Simulation summary

formula; system; theory; remark; result
gallium nitride (GaN); Rh_i center, +2 charge state, S = 1/2, symmetry close to Cs; PBEsol on HSE06 geometries; -; "integrated spin density summed over all Ga sites 0.07 electrons; integrated spin density summed over all N sites 0.35 electrons; integrated spin density summed over all Rh sites 0.58 electrons"
beta-gallium oxide; nearest-neighbor Li_Ga–S_O pair, charge state -1, S = 1/2, at the Ga site coordinated by 4 O (average distance 1.84 Å) and the O site coordinated by 3 Ga (average distance 1.91 Å), approximately Cs symmetry; r2SCAN on HSE06 geometries; this charge is never the stable one; "integrated spin density summed over all Ga sites -0.01 electrons; integrated spin density summed over all Li sites 0.01 electrons; integrated spin density summed over all O sites 0.30 electrons; integrated spin density summed over all S sites 0.70 electrons"